MnFeInGa (Pmmm) (-1% biaxial strain in the (010) plane) was studied in r2SCAN, where its longest In bond length in the first coordination shell equals 2.819 Å and its out-of-plane strain normal to (010) equals 0.845 %.
Within HSE06, wolframite-type TaInO$_4$ ((001) biaxial strain, ε = +1%) is found to have a longest In bond length in the first coordination shell of 2.260 Å and an out-of-plane strain normal to (001) of -0.881 %.